DFT results

## RbCuCoF6 (Cc)
r2SCAN meta-GGA results
magnetization M: 0.00 Bohr magnetons per atom

## cubic radium lanthanum tantalum oxide (Ra$_2$LaTaO$_6$) (Fm$\bar{3}$m)
HSE06 hybrid DFT results
magnetization M: 0.00 Bohr magnetons per atom

## orthorhombic hafnium titanium oxide (HfTiO$_4$) (Cmmm)
r2SCANh results
magnetization M: 0.00 Bohr magnetons per atom

## orthorhombic Na$_2$LiPO$_4$ (Pmn2$_1$)
r2SCAN meta-GGA results
magnetization M: 0.00 Bohr magnetons per atom